First-principles data

| Formula | Space group | System | Functional | Remark | Result |
|---|---|---|---|---|---|
| HfO2 | Pca21 | Mg on Hf's site next to Mg on Hf's site, charge -1, spin 1/2, about C1 symmetry, nucleus: Hf with 7 O at 2.04 to 2.30 Å, 2.3 Å from the atom with the most spin | r2SCAN on HSE06 geometries | this charge is never the stable one; the electron may be partly the host's own | spin density integrated over the atom's Voronoi cell -0.006 electrons |
| the gas-phase protolysis Cu(P(CH3)3)(acac) + CH3OH → Cu(P(CH3)3)(CH3O) + Hacac | - | Hacac: acetylacetone (enol), acac: acetylacetonate | collision-limit rate theory on PW6B95-D3(BJ)//ωB97X-D3(BJ) | the same calculation in ωB97M-V missed its lab check on rates; no saddle was found, and the real rate may be far lower | log10 of the upper-bound bimolecular rate constant in cm³/(molecule·s) at 100 °C (high-pressure limit) -19.9; log10 of the upper-bound bimolecular rate constant in cm³/(molecule·s) at 200 °C (high-pressure limit) -17.4; log10 of the upper-bound bimolecular rate constant in cm³/(molecule·s) at 300 °C (high-pressure limit) -15.8; log10 of the upper-bound bimolecular rate constant in cm³/(molecule·s) at 400 °C (high-pressure limit) -14.7 |
| amorphous ZnSnO3 network | - | reaction Sn-O + HF → Sn-F + H-O of one molecule with one Sn-O bond, attack on the Sn of an SnO6 unit at one 2.05 Å bond chosen for a low saddle point, leaving O shared by 3 Sn at 109° and 144° to that bond | r2SCAN on r2SCAN+rVV10 geometries | barely checked against measurements; a learned potential made the glass; probably about 0.2 eV too low, to judge by coupled cluster on molecules; the search is unsure in glasses with a metal; the attacked bond doesn't fully break | barrier height from the molecule's lowest-energy configuration adjacent to the bond 0.25 eV |
| Pd2Si | P-62m | Sb on Si's site, the lowest of the inequivalent sites | PBEsol on r2SCAN geometries | not checked against measurements | dissolution energy of Sb with elemental bulk Sb and Si as reference states 0.95 eV |
| uncovered (110) face of molybdenum | - | band of the antisymmetric deformation of CH3 bonded to C (4 modes per cell) at the reacting site after the step AlMe2(OiPr) → AlMe(OiPr)* + Me*, cell area 1.1 nm² | PBEsol | such values missed their lab check in r2SCAN+rVV10; the product may have lower forms | intensity-weighted mean harmonic frequency 1404 cm-1 |
| Ta | Im-3m | Fe_i center | r²SCAN | - | q_Bader(Fe) -1.24 e; magnetic moment on the Fe atom 0 μB; Ω_rel 16.2 Å^3; d_min(Fe-Ta) 2.18 angstrom |
| amorphous In-Ga-Zn-O (In:Ga:Zn = 1:4:1) | - | O atom (bonded to 3 Ga and 1 Zn at 1.86 to 2.26 Å), pristine, quenched model 3 | r²SCAN | such values missed their lab check; a learned potential made the glass | nuclear quadrupole coupling constant C_Q of ¹⁷O 3.40 MHz; EFG asymmetry parameter η 0.52 |
| β-Ga2O3 | C2/m | N_O–N_O pair, charge +2, at a 3-fold site of O, Ci symmetry, atom: one of the defect's two N, with 1 N and 2 Ga as neighbours | r²SCAN | - | largest wavenumber from the one-atom partial Hessian (rest of the lattice frozen) 1128 cm-1; second-highest vibrational wavenumber from the single-atom partial Hessian (all other atoms frozen) 639 cm-1; Einstein-oscillator wavenumber ν̃_E for one atom vibrating along its axis of smallest force constant in an otherwise rigid lattice 411 cm-1 |
| reaction Cu(P(CH3)3)(Cp)* → Cu(P(CH3)3)* + (Cp)* on Al-terminated θ-CuAl2(001) precovered with 21.9 Cu per nm² | - | surface cell area 1.83 nm² | harmonic transition-state theory on optB88-vdW//rev-vdW-DF2 | the same calculation in rev-vdW-DF2 missed its lab check on clean surfaces' barriers; an adsorbate's ring lies on the surface, and has nearly left its metal; it may split as it lands; the layer has a lower arrangement that the search missed; the saddle has no imaginary mode on a rigid slab; the layer is metastable; may be too fast, as any rise to the separated fragments isn't counted | log10 of the forward rate constant in s⁻¹ at 200 °C 12.3; log10 of the forward rate constant in s⁻¹ at 300 °C 12.3; log10 of the forward rate constant in s⁻¹ at 400 °C 12.4 |
| clean rutile GeO2(110) slab | - | ordered monolayer of the amine C6H7N (R-NH2 → RNH2*, R = phenyl), 4.2 × 10¹⁴ molecules/cm², 3 per cell | BEEF-vdW on rev-vdW-DF2 geometries | not checked against measurements; sensitive to the slab's thickness; not every molecule is bonded to the surface | reaction energy per molecule relative to the uncoated surface and gas-phase molecules (negative = favorable) -1.04 eV |
| an O vacancy near the interface of Al2O3 on As-terminated In0.5Ga0.5As(001) | - | 3.6 Å into the amorphous Al2O3 from interface 2, the lower As-terminated (001) face of In0.5Ga0.5As against Al2O3, at a site bonded to 3 Al | HSE06 | one site in one model; one charge is only metastable; includes a wider rearrangement of the stack; a lower structure may be missing; this method missed its lab check; includes rebonding | ΔQ (+2/+1) 13.9 amu^½ Å |
| a shorted capacitor of polar (Pca21) Hf0.5Zr0.5O2 (111) between Ir(111) electrodes | - | 6 cation planes thick, ordered alloy, fcc Ir strained to fit the film, abrupt single-domain model, polarization counted from cubic fluorite, with 1/2 O removed for each outermost cation at its top interface, polarized toward the top interface | TASK on r2SCAN+rVV10 geometries | not checked against measurements | change in conduction band offset at the top electrode relative to the stoichiometric interface -0.36 eV |
| SiO2/Si(001) | - | O atom (bonded to 1 P at 1.64 Å and 1 Si at 1.64 Å with an angle of 152°; bonded to the added P; 0.7 Å into the Si from the interface) at a Si dangling bond (backed by two Si and one O) with P in place of the Si (charge 0; 1.1 Å into the Si from the interface) in a stack | HSE06 | one small model of the interface | ground-state intrinsic atomic orbital charge q_IAO of O -0.85 e |
| regular Si-O bond in the near-interface region of SiO2 on the (001) surface of Ge | - | 1.8 Å into the amorphous SiO2 from interface 1, total charge 0, reaction: Si-O + H2 → Si-H + H-O | HSE06 | one path at one site in one model; may include a change elsewhere in the stack; not checked against measurements | energy of the reaction-path starting point relative to the neutral site and H2 at infinite separation 0.02 eV; energy of the transition state with respect to the neutral site plus free H2 2.39 eV; final-state energy, EFS, with the bare neutral site and H2 in the gas phase as the energy zero 1.12 eV |
| reaction Sc(MeCp)3* + H* → Sc(MeCp)2* + MeCpH* on Sc/Si-terminated ScSi(010) (axes c < a < b) | - | MeCpH: 1-methylcyclopentadiene | harmonic transition-state theory on optB88-vdW//rev-vdW-DF2 | the same calculation in rev-vdW-DF2 missed its lab check on barriers; the saddle is only one stage's, and another may be higher; DFT didn't follow the whole path | log10 kb (s⁻¹ per site, unit coverages) at 300 °C 0.2 |
| uncharged aqueous species [Pb(H3SiO4)2(H2O)2] | - | seesaw, singlet, ligand bound by 2 O, protonated at O ×6; ligand, in any protonation state: silicate | ωB97M-V/SMD//B3LYP-D4 with 12 explicit outer waters | - | combined IAO charge of all outer-sphere H2O molecules 0.09 e |